Crystal  Space group  Method  Result  measured
Pb2(PO4)I  P21/c  r2SCAN  calculated least direct gap 3.35 eV; calculated band gap with spin-orbit coupling 2.73 eV  -
Na3In(PO4)2  P21/c  HSE06  calculated least direct gap 5.64 eV; calculated band gap with spin-orbit coupling 5.50 eV  -
InPuCl5  C2/c  HSE06  calculated least direct gap 1.44 eV  -
MnSn2F6  C2/c  HSE06  calculated least direct gap 4.21 eV; calculated band gap with spin-orbit coupling 4.10 eV  -
KTlAg2Br6  R3  HSE06  calculated least direct gap 1.28 eV; calculated band gap with spin-orbit coupling 1.26 eV; calculated least direct gap with spin-orbit coupling 1.27 eV  -
LiTl2NpCl6  P21/c  r2SCAN+U  calculated least direct gap 2.74 eV; calculated band gap with spin-orbit coupling 2.38 eV  -
LiYPaS4  Imma  HSE06  calculated least direct gap 1.59 eV  -
(NH4)2CrCl6  Fm-3m  HSE06  calculated least direct gap 1.25 eV  -
cubic spinel calcium ferrite  -  HSE06  calculated least direct gap 3.43 eV  CaFe2O4 (orthorhombic, Pnma): band gap 1.9 eV
P4N4Cl8  P42/n  HSE06  calculated least direct gap 5.48 eV; calculated band gap with spin-orbit coupling 5.43 eV  -
C16H22N2O4S  P1  HSE06  calculated least direct gap 2.52 eV; calculated band gap with spin-orbit coupling 2.52 eV  -
Ga3Te3I  Pnma  HSE06  calculated least direct gap 2.14 eV; calculated band gap with spin-orbit coupling 1.87 eV; calculated least direct gap with spin-orbit coupling 1.91 eV  -
C24H30Cl4N4O2  P-1  HSE06  calculated least direct gap 3.63 eV; calculated band gap with spin-orbit coupling 3.60 eV  -
AuInSe2  C2  HSE06  calculated least direct gap 2.43 eV; calculated band gap with spin-orbit coupling 2.17 eV; calculated least direct gap with spin-orbit coupling 2.36 eV  -
K2TaVO6  P4mm  HSE06  calculated least direct gap 2.05 eV; calculated band gap with spin-orbit coupling 2.03 eV; calculated least direct gap with spin-orbit coupling 2.05 eV  -
NiCr2S4  Fd-3m  HSE06  calculated least direct gap 0.62 eV  -